{"formula": "Cs2SrF4", "sg": "I4/mmm", "xc": "DFT (r2SCAN)", "lowest optical phonon at the zone centre (negative if imaginary) [cm⁻¹]": 34.87, "mean electronic relative permittivity": 2.159, "long-wavelength refractive index (mean over directions)": 1.469, "birefringence (extraordinary less ordinary index)": 0.014}
{"formula": "2H-tantalum diselenide", "case": "+0.8% [1-100] uniaxial strain", "xc": "r2SCAN+D3(BJ)", "lowest optical phonon at the zone centre (negative if imaginary) [cm⁻¹]": 17.22}
{"formula": "Y2RuTe", "sg": "R-3m", "xc": "DFT (PBEsol)", "lowest optical phonon at the zone centre (negative if imaginary) [cm⁻¹]": 91.81}
{"formula": "Ti2W3", "sg": "R-3m", "case": "(0001) plane strained biaxially by +1%", "xc": "MACE-MPA-0 (machine-learned potential)", "lowest optical phonon at the zone centre (negative if imaginary) [cm⁻¹]": 136.2}
{"formula": "KZrF5", "sg": "Immm", "case": "(001) plane strained biaxially by -1.5%", "xc": "DFT (r2SCAN)", "lowest optical phonon at the zone centre (negative if imaginary) [cm⁻¹]": 16.01, "mean electronic relative permittivity": 1.890, "long-wavelength refractive index (mean over directions)": 1.375}
{"formula": "VMo3N4", "sg": "P-3m1", "xc": "DFT (PBEsol)", "lowest optical phonon at the zone centre (negative if imaginary) [cm⁻¹]": 133.9, "resistivity from phonons at 300 K (in the basal plane) [μΩ cm]": 16.37, "resistivity from phonons at 300 K (along c) [μΩ cm]": 52.81, "electron-phonon coupling constant λ": 0.708, "electrons' mean free path at 300 K [nm]": 4.087}
{"formula": "Sn2GeSi", "sg": "Cm", "xc": "DFT (PBEsol)", "lowest optical phonon at the zone centre (negative if imaginary) [cm⁻¹]": 38.80, "electron-phonon coupling constant λ": 0.708, "electrons' mean free path at 300 K [nm]": 7.933}
{"formula": "Ag3VTe4", "sg": "P-43m", "case": "(110) plane strained biaxially by -2%", "xc": "DFT (r2SCAN)", "lowest optical phonon at the zone centre (negative if imaginary) [cm⁻¹]": 32.45}
{"formula": "ordered Cd0.6Hg0.4Se", "sg": "I-4m2", "case": "+2% [100] uniaxial strain", "xc": "DFT (r2SCAN)", "lowest optical phonon at the zone centre (negative if imaginary) [cm⁻¹]": 18.26}
{"formula": "Nb4Ni", "sg": "Fmmm", "xc": "DFT (PBEsol)", "lowest optical phonon at the zone centre (negative if imaginary) [cm⁻¹]": 75.17}
{"formula": "Zr3TaC2N2", "sg": "R-3m", "xc": "DFT (PBEsol)", "lowest optical phonon at the zone centre (negative if imaginary) [cm⁻¹]": 116.0}
{"formula": "AgAuSe2", "sg": "C2/m", "xc": "DFT (r2SCAN)", "lowest optical phonon at the zone centre (negative if imaginary) [cm⁻¹]": 40.76}
{"formula": "MgZr3As", "sg": "Pm-3m", "xc": "DFT (r2SCAN)", "lowest optical phonon at the zone centre (negative if imaginary) [cm⁻¹]": -68.46}
{"formula": "ordered CaSn0.5Ge0.5Se2", "sg": "P2/m", "case": "(001) plane strained biaxially by -1.5%", "xc": "hybrid DFT (HSE06)", "lowest optical phonon at the zone centre (negative if imaginary) [cm⁻¹]": -33.63}
{"formula": "Cd2Sn2ZnSe5", "sg": "R3m", "xc": "DFT (r2SCAN)", "lowest optical phonon at the zone centre (negative if imaginary) [cm⁻¹]": -29.78}
{"formula": "K2N3Br", "sg": "P4/mbm", "xc": "DFT (PBEsol)", "lowest optical phonon at the zone centre (negative if imaginary) [cm⁻¹]": 54.94, "mean electronic relative permittivity": 2.759, "long-wavelength refractive index (mean over directions)": 1.661, "birefringence (extraordinary less ordinary index)": -0.136}